Calculated properties

According to DFT-r2SCAN, a (0001)-oriented hexagonal Mg2Ni surface (spin polarization neglected) has a specific surface energy of 1.2 J/m^2.